- InAlP2 (P-4m2) containing 1.4×10²¹ Sn atoms/cm³ in place of 12.5% of the Al atoms, ordered alloy, periodic array of neutral dopants, at the undoped r2SCAN lattice, no spin-orbit coupling: HSE06 on r2SCAN geometries (remark: not checked against measurements; its carriers are neither clearly free nor bound) theoretical Sn s in-gap level position (majority spin, mean) relative to the valence band maximum 2.01 eV, theoretical E_min − E_VBM of the majority-spin Sn s in-gap band 1.82 eV, theoretical E_top of the majority-spin Sn s gap level − E_VBM 2.10 eV, occupation of the in-gap Sn s level in the majority-spin channel 100 %, Sn-projected weight of the majority-spin Sn s level within the bandgap 31 %